Simulation summary

| Compound | System | Method | Remark | Product-state energy with the free molecule plus empty glass as the zero of energy (negative = more stable) [eV] |
|---|---|---|---|---|
| glassy Hf2Si2O5N2 | reaction Hf-O + HBr → Hf-Br + H-O of one molecule with one Hf-O bond, minimum over the sampled bonds of this type | r2SCAN on r2SCAN+rVV10 geometries | the same calculation in r2SCAN+rVV10 missed its lab check on reaction energies; a learned potential made the glass; the search is unsure in glasses with a metal; the attacked bond doesn't fully break | -0.84 |